At the r2SCAN+rVV10 level, a P42/mnm bct GaN (100) film, free-standing, 6 cation layers (indexed using lattice parameters 5.5, 5.5 and 3.2 Å, 2×1 simulation cell, 4 H₂O per 35 Å² added to each of the two surfaces) (remark: not checked against measurements) shows an effective coordination number in cation layer 1 (counted from the surface, mean of both faces) of 4.1, an effective coordination number in cation layer 2 (counted from the surface, mean of both faces) of 3.9 and an effective coordination number in cation layer 3 (counted from the surface, mean of both faces) of 4.0.